DFT results

[r²SCAN] AgB (space group I4/mmm): phonon-limited resistivity at 300 K = 12.8 μΩ cm
[GGA-PBEsol] Sc2Au3In2 (space group R-3m), same cell size and shape as Sc2Rh3In2: phonon-limited resistivity at 300 K = 41.1 μΩ cm
[GGA-PBEsol] ordered W0.5Mo0.5Rh3 (space group P-6m2): phonon-limited resistivity at 300 K = 18.7 μΩ cm
[r²SCAN] Li7Zn (space group Fm-3m): phonon-limited resistivity at 300 K = 18.8 μΩ cm